Computed values

When Hf3MoN2 (Cc) is calculated with DFT-PBE, the average Mo-site bond length (3 nearest neighbors) is 2.184 Å.